Calculations on the rhombohedral InNaS2 (01-12) surface [R-3m] (top layer S, then NaIn) with DFT-r2SCAN yield a displacement of surface sulfur atoms away from the middle of the slab of -0.01 Å.

With DFT-r2SCAN, we obtain for the (100) surface of PbIn2S4 [Pnma] (ending in Pb over S) a displacement of surface lead atoms away from the middle of the slab of 0.34 Å.

With DFT-r2SCAN, we obtain for the tetragonal Zn3Pt4Mn (101) surface [I4/mmm] (top layer a half layer of Zn, then Pt, Zn, Pt and Mn) a displacement of surface zinc atoms away from the middle of the slab of -0.18 Å.

Calculations on the (0001) surface of SrZr4(PO4)6 [R-3] (ending in Zr over 3 O) with DFT-r2SCAN yield a displacement of surface zirconium atoms away from the middle of the slab of -1.64 Å.

Calculations on the rhombohedral Zr5C3As2 (01-12) surface [R-3m] (top layer As, then Zr, Zr, C and ZrC) with DFT-r2SCAN yield a displacement of surface arsenic atoms away from the middle of the slab of 0.20 Å.

Calculations on the tetragonal In3AgAs2S2 (001) surface [P-4m2] (top layer a half layer of Ag, then S) with r²SCAN+rVV10 yield a displacement of surface silver atoms away from the middle of the slab of -1.15 Å.

Calculations on the tetragonal TaSiAs (100) surface [P4/nmm] (top layer TaSiAs, then TaSiAs) with DFT-r2SCAN yield a displacement of surface tantalum atoms away from the middle of the slab of -0.21 Å, a displacement of surface silicon atoms away from the middle of the slab of 0.00 Å and a displacement of surface arsenic atoms away from the middle of the slab of -0.09 Å.

Calculations on the orthorhombic NiHf3Sb7 (101) surface [Pnma] (top layer Sb, then Sb and Sb) with DFT-r2SCAN yield a displacement of surface antimony atoms away from the middle of the slab of -0.27 Å.

With r²SCAN+rVV10, we obtain for the (01-12) surface of Na2Sn(OH)6 [R-3] (ending in H over O and Na) a displacement of surface hydrogen atoms away from the middle of the slab of 0.14 Å.

Calculations on the monoclinic Pt2La5 (100) surface [C2/c] (top layer La, then Pt) with DFT-r2SCAN yield a displacement of surface lanthanum atoms away from the middle of the slab of -0.16 Å.

With DFT-r2SCAN, we obtain for the layered perovskite Nb2Ca2O7 (10-1) surface [P2_1] (top layer O, then O and Ca) a displacement of surface oxygen atoms away from the middle of the slab of -0.07 Å.

Calculations on the orthorhombic SnNi2Ho6 (011) surface [Immm] (top layer a half layer of Sn, then Ho) with DFT-r2SCAN yield a displacement of surface tin atoms away from the middle of the slab of -0.38 Å.